Simulation summary

## Mg3Hg3Se5Te (space group P3m1), on the lattice of Cd3Hg3Se5Te
r²SCAN0 results
theoretical minimum direct band gap: 0.932 eV